DFT results

crystal, symmetry, case, method, remark, principal ¹⁷O hyperfine value (smallest in size) [MHz], principal ¹⁷O hyperfine value (middle in size) [MHz], principal ¹⁷O hyperfine value (largest in size) [MHz], core-polarization part of the isotropic ¹⁷O hyperfine coupling [MHz]
rutile SnO₂, "P4₂/mnm, No. 136", "substitutional Rh on the Sn site, charge 0, spin 1/2, about D2h symmetry, nucleus: O with 1 Rh at 2.01 Å and 2 Sn at 2.06 to 2.07 Å, 2.01 Å from the atom with the most spin, mean of 4 alike", HSE06, -, 1.80, 4.33, -12.7, 2.83
monoclinic HfO₂, -, "substitutional Sr on the Hf site adjacent to substitutional F on the O site, charge 0, spin 1/2, on the O site with 3 Hf at a mean 2.08 Å, about C1 symmetry, nucleus: O with 1 O at 2.09 Å and 4 Hf at 2.19 to 2.43 Å, 2.09 Å from the atom with the most spin", HSE06, this charge is never the stable one, -13.2, -14.3, -213, 56.9
β-Ga₂O₃, "C2/m, No. 12", "substitutional Os on the Ga site, charge +1, spin 1, on the Ga site with 6 O at a mean 2.00 Å, about Cs symmetry, nucleus: O with 2 Ga at 1.86 to 1.97 Å and 1 Os at 1.99 Å, 1.99 Å from the atom with the most spin, mean of 2 alike", HSE06, -, 1.44, 2.76, -18.5, 4.71
α-Al2O3, R-3c, "C on Al's site next to Si on Al's site, charge -1, spin 1/2, about C1 symmetry, nucleus: O with 1 C at 1.43 Å and 3 Al at 1.92 to 2.07 Å, 1.43 Å from the atom with the most spin", HSE06, -, -5.15, -7.84, -39.9, 6.38
α-quartz GeO₂, -, "substitutional Y on the Ge site adjacent to substitutional P on the Ge site, charge +1, spin 1/2, about C1 symmetry, nucleus: O with 1 Ge at 1.81 Å and 1 Y at 2.48 Å, with the most spin", HSE06, "a lower, rearranged state exists", 88.2, 91.6, -317, 115
cubic Y₂O₃, "Ia3̄, No. 206", "substitutional Cu on the Y site, charge +2, spin 1, on the Y site with 6 O at a mean 2.28 Å, about C1 symmetry, nucleus: O with 1 Cu at 1.90 Å and 3 Y at 2.30 to 2.51 Å, 2.94 Å from the atom with the most spin", HSE06, "a lower, rearranged state exists", 0.32, 0.42, -9.07, 2.56
HfSiO4, I41/amd, "F on O's site next to Si on Hf's site, charge +2, spin 1/2, about C1 symmetry, nucleus: O with 1 Si at 1.57 Å and 1 Hf at 2.06 Å, 2.55 Å from the atom with the most spin", HSE06, -, 1.13, 1.40, -46.2, 13.2
monoclinic ZrO₂, -, "vacancy on the O sublattice adjacent to substitutional Ga on the Zr site, charge +2, spin 1/2, on the O site with 3 Zr at a mean 2.09 Å, about C1 symmetry, nucleus: O with 3 Zr at 2.02 to 2.26 Å, 2.54 Å from the atom with the most spin", HSE06, -, -5.02, -5.59, -44.8, 11.1
ZrHfO₄, "Pc, No. 7", "substitutional W on the Hf site adjacent to substitutional Al on the Zr site, polar orthorhombic phase, Hf and Zr in alternate (001) planes, charge +2, spin 1/2, about C1 symmetry, nucleus: O with 1 Al at 1.99 Å, 1 Zr at 2.06 Å and 1 Hf at 2.16 Å, 2.35 Å from the atom with the most spin", HSE06, -, -7.09, -7.76, -99.9, 26.2
tetragonal TiSrO₃, -, "substitutional vanadium on the Ti site, charge 0, spin 1/2, about C1 symmetry, nucleus: O with 2 Ti at 1.90 to 2.00 Å and 2 Sr at 2.69 to 2.72 Å, 4.29 Å from the atom with the most spin, mean of 2 alike", HSE06, some of the distortion may be the host's own, 0.20, 0.23, -1.30, 0.28
anatase TiO2, I41/amd, "F on O's site next to Y on Ti's site, charge +1, spin 1/2, about C2v symmetry, nucleus: O with 3 Ti at 1.92 to 1.99 Å, 2.69 Å from the atom with the most spin, mean of 4 alike", HSE06, "a lower, rearranged state exists", -3.21, -3.33, -22.1, 5.13
B4 ZnO, -, "substitutional Ir on the Zn site, charge +1, spin 1, about Cs symmetry, nucleus: O with 3 Zn at 1.96 to 2.04 Å and 1 Ir at 2.01 Å, 2.01 Å from the atom with the most spin, mean of 2 alike", HSE06, -, -6.99, -19.4, -29.6, 8.77
alpha-quartz SiO₂, -, "substitutional Zr on the Si site adjacent to substitutional Ge on the Si site, charge -1, spin 1/2, about C1 symmetry, nucleus: O with 1 Si at 1.59 Å and 1 Ge at 1.83 Å, 1.83 Å from the atom with the most spin", HSE06, "a lower, rearranged state exists", -119, -120, -180, 14.7